SG4 gives N<sub>i</sub><sup>0</sup> in Pd-Cu-In compound Pd<sub>5</sub>CuIn<sub>2</sub> in Pbam (32-atom cell) a density of states within about 0.4 eV of the Fermi level of 0.356 states/eV per atom.

GAM gives Ge<sub>O</sub> (next to 1 Ti) in BTO in Pm (1 in 18) (remark: doubtful: it includes the strain energy of another functional's geometry) a substitution energy of 7.7 eV.

HSE12s predicts that H<sub>i</sub><sup>0</sup> in Al3 Au2 Hf2 Rh1 Zr1 in Amm2 (36-atom cell) has a density of states within about 0.4 eV of the Fermi level of 0.369 states/eV per atom.

DFT-PBEsol gives the Ba-Ca-Zn compound BaCa<sub>2</sub>Zn<sub>11</sub> in Immm a density of 6.040 g/cm³, a mean distance to the nearest neighbour of 2.686 Å, a lattice constant a of 4.428 Å, a lattice constant b of 8.772 Å, a lattice constant c of 13.26 Å and a mean distance from Ca to its 17 nearest neighbours of 3.195 Å.

DFT-HSE06 gives Si<sub>Zn</sub> in Ti<sub>2</sub>ZnN MAX phase (12.5% Si) a density of states within about 0.4 eV of the Fermi level of 0.318 states/eV per atom.

MACE-MPA-0 (machine-learned potential) predicts that Fe<sub>3</sub>Co<sub>2</sub>Ni<sub>3</sub>B<sub>4</sub> (iron cobalt nickel boride) in Cm has a formation energy of -0.3 eV per atom.

DFT-PBEsol predicts that the Ag-Cu-Al compound Ag<sub>3</sub>CuAl<sub>2</sub> in P4mm has a bulk modulus of 113 GPa.

SevenNet-0 (machine-learned potential) predicts that V11Ir in Immm has a volume of 13 Å³ per atom.

rMS-RPBEl gives Rh<sub>Ti</sub><sup>0</sup> in Ti-Nb-Rh compound Ti<sub>2</sub>NbRh<sub>3</sub> in P4/mmm (24-atom cell, from the pure elements) (remark: doubtful: it includes the strain energy of another functional's geometry) a formation energy of 1.1 eV.

r2SCAN+D3(BJ) predicts that a sheet of NbTe5 in Cmcm (2 layers) has a computed band gap of 0.0 eV.

DFT-HSE06 gives Cl<sub>B</sub> in nickel monoboride in C2/c (1 in 16) a substitution energy of 4.7 eV.

SevenNet-l3i5 (machine-learned potential) predicts that Cl substituting for O (2-fold site) in PdHgRh2O6 in Cmmm (1 in 18) has a substitution energy of 1.7 eV.

DFT-PBEsol predicts that Pt<sub>Ni</sub> (site 4 of 5) in Ru-Co-Ni compound Ru<sub>2</sub>Co<sub>3</sub>Ni<sub>5</sub> in P3m1 (6.67% Pt) has a lattice constant a of 2.546 Å, a lattice constant c of 20.18 Å, a mean distance from the doped site to its 12 nearest neighbours of 2.568 Å and a change in volume per atom of 1.387 %.

DFT-r2SCAN predicts that Fe<sub>2</sub>Co<sub>5</sub>Ge (iron cobalt germanide) in Pbam (remark: doubtful: it relaxed to a cell whose proportions differ from the given one's by over 8%) has a volume of 11 Å³ per atom.

HSEsol gives HfPt9Zn2 in P4/mmm a density of states within about 0.4 eV of the Fermi level of 0.531 states/eV per atom.

DFT-HSE06 gives Se<sub>i</sub><sup>0</sup> in P1 Sc1 Se1 Zr1 in R3m (52-atom cell, from the pure elements) (remark: doubtful: it includes the strain energy of another functional's geometry) a formation energy of 2.7 eV.

TPSS gives Bi<sub>Si</sub> in wadsleyite (magnesium orthosilicate) in Imma (1 in 4) (remark: doubtful: it includes the strain energy of another functional's geometry) a substitution energy of 7.2 eV.

DFT-PBEsol gives CoNi8 in I4/mmm a lattice constant a of 7.345 Å and a lattice constant c of 3.463 Å.

DFT (LDA) predicts that CaMgAuIn in Cmc21 has a computed band gap of 0.0 eV.

DFT-PBEsol predicts that the (110) facet of Pt-Ag compound Pt<sub>4</sub>Ag<sub>5</sub> in I4/mmm (12.0 Å film) has a surface energy of 1.9 J/m².

DFT (LDA) predicts that β-NaFeO2-type lithium indium sulfide(100) surface (13.8 Å film) (remark: doubtful: it includes the strain energy of another functional's geometry) has a surface energy of 0.6 J/m².

DFT-HSE06 predicts that I<sub>S</sub> (site 1 of 2) in C1 S3 Y4 in I4/mmm (1 in 12) (remark: doubtful: it includes the strain energy of another functional's geometry) has a substitution energy of 3.7 eV.

DFT-PBEsol predicts that the Fe-Co-Pt-Ni compound Fe<sub>6</sub>Co<sub>3</sub>PtNi<sub>2</sub> in P4/mmm has a lattice constant a of 2.646 Å and a lattice constant c of 19.50 Å.

r2SCAN+SOC predicts that the (100) facet of Ba-Mg-Au-Ga compound BaMgAuGa<sub>2</sub> in Imm2 (8.9 Å film) has a surface energy of 0.9 J/m².